DFT results

formula, space group, system, method, remark, E_f [eV]
NiSe, No. 164, "neutral selenium-site vacancy (V_Se), 36-atom host supercell, Ni-rich regime", r2SCAN+rVV10, -, 2.20
HfMoN2, No. 187, "neutral molybdenum interstitial (Mo_i), pure-element reservoirs, 32-atom supercell", PBEsol, -, 4.39
ZrPd14Bi, P4/mmm, "neutral N interstitial, 32-atom cell, from the pure elements", PBEsol, -, 1.74
MgCdZnSe3, No. 186, "neutral hydrogen at an interstitial site (H_i), pure-element reservoirs, 36-atom supercell", PBEsol, -, 1.87
Sn3Ge2Se10, P-1, "neutral Ge-on-Sn antisite (site 2 of 2), 30-atom cell, from the pure elements", HSE06+D3(BJ), doubtful: it includes the strain energy of another functional's geometry, 1.01
RbHg2InTe4, I222, "neutral Te-on-Hg antisite, 32-atom cell, from the pure elements", HSE06, doubtful: it includes the strain energy of another functional's geometry, 1.21
La4Ir3Cu, No. 25, "neutral iridium-site vacancy (V_Ir) (site 2 of 3), pure-element reservoirs, 32-atom supercell", optB88-vdW, doubtful: it includes the strain energy of another functional's geometry, 1.02
InGa4N5, No. 44, "neutral hydrogen at an interstitial site (H_i), pure-element reservoirs, 30-atom supercell", PBEsol, -, 2.05
TaIrAl, No. 189, "neutral antisite iridium on the aluminum sublattice (Ir_Al), pure-element reservoirs, 27-atom supercell", r²SCAN, -, -0.21
Ti5In2Sn, I4/mmm, "neutral Sn vacancy, 40-atom cell, from the pure elements", PBEsol, -, 4.47
ScAu2Al, No. 225, "neutral gold-site vacancy (V_Au), pure-element reservoirs, 32-atom supercell", PET-MAD-S 1.6 (machine-learned potential), -, 1.05
Co3Ga2Al, No. 123, "neutral antisite cobalt on the aluminum sublattice (Co_Al), pure-element reservoirs, 24-atom supercell", SevenNet-0 (machine-learned potential), -, 1.73
CsAuCdSe2, No. 12, "neutral cesium-site vacancy (V_Cs), pure-element reservoirs, 30-atom supercell", r²SCAN, -, 3.58
Ti5WRu4, No. 123, "neutral antisite titanium on the tungsten sublattice (Ti_W), pure-element reservoirs, 40-atom supercell", optPBE-vdW, doubtful: it includes the strain energy of another functional's geometry, -0.12
HfZrCr4, No. 216, "neutral hafnium-site vacancy (V_Hf), pure-element reservoirs, 24-atom supercell", HSE06, doubtful: it includes the strain energy of another functional's geometry, 6.05
In2Al2AsSb3, No. 1, "neutral antisite arsenic on the antimony sublattice (As_Sb) (next to 3 Al and 1 In), pure-element reservoirs, 32-atom supercell", vdW-DF2, doubtful: it includes the strain energy of another functional's geometry, -0.82